4H-SiC(0001), with one OH on each top Si atom, etch step (*C)3Si(OH) + HCl(g) → (*C)3SiCl + H2O(g) (HCl replacing OH), 0.98 nm² cell
functional: rev-vdW-DF2//r²SCAN+rVV10
remark: not checked against measurements; on the hexagonally stacked one of this polytype's two terraces
adsorption energy before reaction (negative if bound): -0.30 eV
reaction energy (from the separated reactants to the separated products): 0.37 eV
reaction energy (from the separated reactants to the adsorbed products, before desorption): -0.09 eV
desorption energy of the gaseous product: 0.46 eV